MgZnO2 (Pmc21) with Ta replacing 6.25% of the Mg atoms, i.e. 1.3×10²¹ Ta atoms per cm³, ordered alloy, periodic array of neutral dopants, at the undoped r2SCAN lattice, site symmetry 1 by DFT (r2SCAN) (remark: not checked against measurements; another form is close in energy, and other methods may prefer it) => free-cell lattice strain along a 0.752 %, strain along the b lattice vector with the cell unconstrained 1.064 %, strain along the c axis if the cell were allowed to relax -0.182 %, dopant lattice expansion coefficient β = (Δa/a)/N 4.11 Å^3, calculated E_g(strained) − E_g(unstrained) for the dopant-induced lattice strain alone -0.042 eV